harmonic transition-state theory on RPBE//rev-vdW-DF2 run on the reaction SiH2CH2CHCH2* → SiHCH2CHCH2* + H* on Co/Si-terminated CoSi2(110) finished: lg(k_fwd/s⁻¹) at 200 °C = 9.6, lg(k_fwd/s⁻¹) at 300 °C = 10.3, lg(k_fwd/s⁻¹) at 400 °C = 10.8
r2SCAN+rVV10 run on FE PbTiO3 (tetragonal, P4mm, (001) orientation) contacted on both sides by VN(001) electrodes shorted together, 17 cation planes thick, ending in TiO2, rock-salt VN strained to fit the film, abrupt single-domain model, at the interface that the polarization points toward (remark: not checked against measurements; the electrode is strained by up to 5.3%) finished: interfacial separation (outermost film cations to first electrode plane) = 1.97 Å, buckling of the first electrode layer = 0.23 Å, σ_Bader (electrode half next to the interface) = -0.14 e/nm², mean O Bader charge (outermost O sites of the film) = -1.27 e, Δz_max of the film's O beyond its outermost cations = -0.13 Å
ωB97M-V//ωB97X-D3(BJ) run on [NH2OH]⁻ (loose complex) → H⁻ + H2NO in the gas phase, parent molecule: hydroxylamine (remark: not checked against measurements; the ion is at best metastable) finished: energy of dissociation at 0 K = 2.22 eV
r2SCAN+rVV10 + harmonic transition-state theory on rescaled r2SCAN geometries and vibrations run on CoAl (cobalt monoaluminide) [Pm-3m], interstitial oxygen (O(i)) diffusion (remark: not checked against measurements; run without spin, though r2SCAN would give the crystal moments; the barrier differs much at the rougher settings that chose the path; most of the impurity would be trapped at vacancies, so a measured diffusivity would be lower) finished: common logarithm of the diffusion constant in m² s⁻¹ at 100 °C = -13.6, common logarithm of the diffusion constant in m² s⁻¹ at 400 °C = -10.8, common logarithm of the diffusion constant in m² s⁻¹ at 800 °C = -9.5, Arrhenius activation energy Ea of diffusion at 400 °C = 0.46 eV, log₁₀[D₀/(m² s⁻¹)] at 400 °C = -7.3
CCSD(T)//ωB97X-D3(BJ) run on electron-impact ion-pair formation from gas-phase HfHF3 giving HfF3⁺ and H⁻ (remark: not checked against measurements) finished: thermodynamic threshold energy at 0 K = 10.71 eV
scalar-relativistic r2SCAN run on neutral S atom interacting with a neutral Cr atom in vacuum, for the lowest state found, signed by the polarity of the chromium end finished: electric dipole moment μ(r = 0.2 Å) = -3.59 D, electric dipole moment μ(r = 0.25 Å) = -1.29 D, electric dipole moment μ(r = 0.3 Å) = -1.67 D, electric dipole moment μ(r = 0.35 Å) = -1.49 D, electric dipole moment μ(r = 0.4 Å) = 0.29 D, electric dipole moment μ(r = 0.45 Å) = 4.37 D
PBE0-D3(BJ) run on gas-phase reaction NH2I → NHI + H finished: N-H bond distance to the departing ligand in the reactant complex = 1.016 Å, total Wiberg-Mayer bond order to the leaving ligand = 0.89, compliance-based force constant of the bond that breaks = 686 N/m, q_Bader(leaving ligand) in the reactant = 0.38 e, unrelaxed electronic dissociation energy = 416 kJ/mol
LAK on r2SCAN geometries run on a-InGaZnO4 cooled at a rate of 3 × 10¹² K/s, Zn atom (bonded to 4 O; 3.35 Å from the defect) at an O vacancy holding one H (charge +1; as H on metal; the missing O was bonded to 2 In and 1 Zn; nearest metals Zn at 2.1 Å, In at 2.1 Å, In at 2.1 Å, Ga at 3.0 Å and Zn at 3.5 Å) (remark: such values missed their lab check; a learned potential made the glass) finished: ⁶⁷Zn NMR quadrupolar coupling parameter C_Q = -23.1 MHz
transition-state theory on RPBE//r2SCAN+rVV10 run on otherwise H-covered Si(001)-2×1 with unrebonded SB steps, reaction CH3* + H* → CH4(g) (recombinative desorption) at two neighbouring atoms of a step's edge (Si-CH3 and Si-H), 4.73 nm² cell (remark: r2SCAN+rVV10 missed its lab check on barriers; a spin crossing wasn't calculated; a state with two lone dangling bonds may have a lower, spin-polarized form) finished: log10(k/s⁻¹) at 400 °C = -7.9, log10(k/s⁻¹) at 600 °C = -3.1, log10(k/s⁻¹) at 800 °C = 0.0, log10(k/s⁻¹) at 1000 °C = 2.0
HSE06 run on LiPtGa2 intermetallic [Fm-3m] (remark: not checked against measurements) finished: product of bulk resistivity and electron mean free path, ρ₀λ, for constant mean free path = 10.9 ×10⁻¹⁶ Ω m²
LDA run on rutile TiO2, (110) film at -1% biaxial strain, space group Cmmm, the ideal rutile cell's axes a ≤ b, single domain at 0 K and fixed strain (remark: the same calculation in r2SCAN+rVV10 missed its lab check; its symmetry isn't settled; undoped rutile TiO2 comes out much too soft) finished: isotropic average of the static dielectric tensor = 205, out-of-plane static dielectric constant = 305, static εr (E ∥ a) = 198, total (electronic + ionic) dielectric constant along b = 198, static dielectric constant along c = 220
ωB97X-D3(BJ) run on the product complex of the gas-phase ligand exchange ZrF4 + Al(CH3)3 → Zr(CH3)F3 + Al(CH3)2F, singlet finished: S − ΣS(free reactants) at 298 K, 1 bar = -149.7 J/(mol K), internuclear distance R(F–Al) of the additional bond between the two reactant fragments = 1.83 Å, Mayer bond order (MBO) of the additional F–Al bond linking the reactants = 0.57, net charge of the first reactant fragment from Hirshfeld population analysis = -0.05 e